{"formula": "diamond cubic Si", "case": "Sc_i center, charge 0, spin 3/2, about Td symmetry, nucleus: Si with 4 Si at 2.35 to 2.36 Å, 8.06 Å from the atom with the most spin, mean of 24 alike", "xc": "HSE06 hybrid DFT", "remark": "the ground state is unsure; sensitive to the k-mesh; the isotropic part lacks core polarization", "²⁹Si HFC A_xx (principal value of smallest magnitude) [MHz]": -3.82, "²⁹Si A-tensor principal component of second-largest magnitude [MHz]": -3.89, "²⁹Si principal hyperfine coupling constant of largest magnitude [MHz]": -4.06}
{"formula": "4H-SiC", "case": "Ti_Si-Vac_Si, 4H polytype, charge -2, spin 1, on the hexagonal site of Si and the quasi-cubic site of Si, about Cs symmetry, nucleus: Si with 4 C at 1.84 to 1.90 Å, 3.7 Å from the atom with the most spin, mean of 2 alike", "xc": "HSE06 hybrid DFT", "remark": "the isotropic part lacks core polarization", "²⁹Si HFC A_xx (principal value of smallest magnitude) [MHz]": 10.9, "²⁹Si A-tensor principal component of second-largest magnitude [MHz]": 11.9, "²⁹Si principal hyperfine coupling constant of largest magnitude [MHz]": 12.4}